Simulation summary

Formula & Space group & Method & Result \\
\hline
Nb$_4$GaC$_2$ & Cmcm, no. 63 & r2SCAN & 4d-projected local density of states at the Fermi level per eV per niobium atom 0.64; 4s-projected local density of states at the Fermi level per eV per gallium atom 0.010; 4p-projected local density of states at the Fermi level per eV per gallium atom 0.13; 2p-projected local density of states at the Fermi level per eV per carbon atom 0.083 \\
ScRuAl & I4mm, no. 107 & r2SCAN & 3d-projected local density of states at the Fermi level per eV per scandium atom 0.068; 4d-projected local density of states at the Fermi level per eV per ruthenium atom 0.034; 3p-projected local density of states at the Fermi level per eV per aluminum atom 0.031 \\
Ti$_6$InGa & P-6m2, no. 187 & r2SCAN & 3d-projected local density of states at the Fermi level per eV per titanium atom 0.53; 5s-projected local density of states at the Fermi level per eV per indium atom 0.005; 5p-projected local density of states at the Fermi level per eV per indium atom 0.11; 4s-projected local density of states at the Fermi level per eV per gallium atom 0.006; 4p-projected local density of states at the Fermi level per eV per gallium atom 0.10 \\
Ac3Ga6O14 & P321 & r2SCAN & 4s-projected local density of states at the Fermi level per eV per gallium atom 0.001; 4p-projected local density of states at the Fermi level per eV per gallium atom 0.006; 6d-projected local density of states at the Fermi level per eV per actinium atom 0.043; 5f-projected local density of states at the Fermi level per eV per actinium atom 0.042; 2p-projected local density of states at the Fermi level per eV per oxygen atom 0.69 \\
TiPd$_3$Sn & Cmcm, no. 63 & r2SCAN & 3d-projected local density of states at the Fermi level per eV per titanium atom 0.92; 4d-projected local density of states at the Fermi level per eV per palladium atom 0.16; 5s-projected local density of states at the Fermi level per eV per tin atom 0.020; 5p-projected local density of states at the Fermi level per eV per tin atom 0.29 \\
YPd3Pt2 & R-3m & r2SCAN & 4d-projected local density of states at the Fermi level per eV per yttrium atom 0.20; 4d-projected local density of states at the Fermi level per eV per palladium atom 0.40; 5d-projected local density of states at the Fermi level per eV per platinum atom 0.87 \\
Hf$_6$IrIn$_2$ & P-62m, no. 189 & r2SCAN & 5d-projected local density of states at the Fermi level per eV per hafnium atom 1.05; 5d-projected local density of states at the Fermi level per eV per iridium atom 0.34; 5s-projected local density of states at the Fermi level per eV per indium atom 0.019; 5p-projected local density of states at the Fermi level per eV per indium atom 0.20 \\
HfZrCSb & P6$_3$mc, no. 186 & r2SCAN & 5d-projected local density of states at the Fermi level per eV per hafnium atom 0.49; 4d-projected local density of states at the Fermi level per eV per zirconium atom 0.60; 2p-projected local density of states at the Fermi level per eV per carbon atom 0.095; 5s-projected local density of states at the Fermi level per eV per antimony atom 0.024; 5p-projected local density of states at the Fermi level per eV per antimony atom 0.57 \\
Ba7Al4Sn9 & Fmm2 & r2SCAN & 5d-projected local density of states at the Fermi level per eV per barium atom 0.53; 3p-projected local density of states at the Fermi level per eV per aluminum atom 0.23; 5s-projected local density of states at the Fermi level per eV per tin atom 0.043; 5p-projected local density of states at the Fermi level per eV per tin atom 0.26 \\
Ca$_2$LaSc & P4mm, no. 99 & r2SCAN & 3d-projected local density of states at the Fermi level per eV per calcium atom 0.50; 5d-projected local density of states at the Fermi level per eV per lanthanum atom 0.95; 4f-projected local density of states at the Fermi level per eV per lanthanum atom 0.067; 3d-projected local density of states at the Fermi level per eV per scandium atom 0.65 \\
LaRh$_4$Bi$_{12}$ & Im-3, no. 204 & r²SCAN+rVV10 & 5d-projected local density of states at the Fermi level per eV per lanthanum atom 1.00; 4f-projected local density of states at the Fermi level per eV per lanthanum atom 0.19; 4d-projected local density of states at the Fermi level per eV per rhodium atom 0.70; 6s-projected local density of states at the Fermi level per eV per bismuth atom 0.083; 6p-projected local density of states at the Fermi level per eV per bismuth atom 0.35 \\
CrPt$_{12}$Ga$_3$ & P4/mmm, no. 123 & r2SCAN & 3d-projected local density of states at the Fermi level per eV per chromium atom 2.70; 5d-projected local density of states at the Fermi level per eV per platinum atom 0.89; 4s-projected local density of states at the Fermi level per eV per gallium atom 0.049; 4p-projected local density of states at the Fermi level per eV per gallium atom 0.085 \\
Pt2Ga2Bi & I4/mmm & r2SCAN & 5d-projected local density of states at the Fermi level per eV per platinum atom 0.27; 4s-projected local density of states at the Fermi level per eV per gallium atom 0.068; 4p-projected local density of states at the Fermi level per eV per gallium atom 0.24; 6s-projected local density of states at the Fermi level per eV per bismuth atom 0.034; 6p-projected local density of states at the Fermi level per eV per bismuth atom 0.64 \\
Sc3PtGaAl2Ge2 & Amm2 & r2SCAN & 3d-projected local density of states at the Fermi level per eV per scandium atom 0.77; 5d-projected local density of states at the Fermi level per eV per platinum atom 0.31; 4s-projected local density of states at the Fermi level per eV per gallium atom 0.075; 4p-projected local density of states at the Fermi level per eV per gallium atom 0.27; 3p-projected local density of states at the Fermi level per eV per aluminum atom 0.24; 4s-projected local density of states at the Fermi level per eV per germanium atom 0.032 \\
CaCo$_2$Zn & R3m, no. 160 & r2SCAN & 3d-projected local density of states at the Fermi level per eV per calcium atom 0.25; 3d-projected local density of states at the Fermi level per eV per cobalt atom 0.50; 3d-projected local density of states at the Fermi level per eV per zinc atom 0.015 \\
CaTa$_4$Se$_8$ & R-3m, no. 166 & r2SCAN & 3d-projected local density of states at the Fermi level per eV per calcium atom 0.093; 5d-projected local density of states at the Fermi level per eV per tantalum atom 1.28; 4p-projected local density of states at the Fermi level per eV per selenium atom 0.16 \\